## Cu2CdSiSTe2Se in Cm, +2.4% shear strain between [100] and [010]
DFT (PBEsol) results
remark: without LO-TO splitting
highest optical phonon frequency at Γ: 428 cm⁻¹

## CdZn3Hg2S5Se in Cm
PET-MAD-S 1.6+D3(BJ) (machine-learned potential) results
remark: without LO-TO splitting
highest optical phonon frequency at Γ: 324 cm⁻¹

## SrSb in Immm
DFT (r2SCAN) results
remark: without LO-TO splitting
highest optical phonon frequency at Γ: 176 cm⁻¹

## Zn5S3Te2 in R3m
DFT (PBEsol) results
remark: without LO-TO splitting
highest optical phonon frequency at Γ: 327 cm⁻¹

## AgBPbO4 in I-4
MACE-MPA-0 (machine-learned potential) results
remark: without LO-TO splitting
highest optical phonon frequency at Γ: 770 cm⁻¹

## Rh7Ga in Fm-3m, uniaxially strained by +0.8% along [001]
PET-MAD-S 1.6 (machine-learned potential) results
remark: without LO-TO splitting
highest optical phonon frequency at Γ: 269 cm⁻¹

## Y2RuNi3 in R-3m
DFT (r2SCAN) results
remark: without LO-TO splitting
highest optical phonon frequency at Γ: 254 cm⁻¹

## Pt6AuAs in Fm-3m, at the lattice parameters of Pt6AuSb
HISS results
remark: without LO-TO splitting
highest optical phonon frequency at Γ: 184 cm⁻¹

## YWO4 in Cmmm, ε_biax = -1% in the (001) plane
DFT (r2SCAN) results
remark: without LO-TO splitting
highest optical phonon frequency at Γ: 834 cm⁻¹

## Heusler HfCo2Sn in Fm-3m
hybrid DFT (HSE06) results
remark: without LO-TO splitting
highest optical phonon frequency at Γ: 203 cm⁻¹

## ScZr4NbSi4 in P4/m
PET-OMat-S (machine-learned potential) results
remark: without LO-TO splitting
highest optical phonon frequency at Γ: 410 cm⁻¹

## K2SrIn in P4/mmm
DFT (PBEsol) results
remark: without LO-TO splitting
highest optical phonon frequency at Γ: 101 cm⁻¹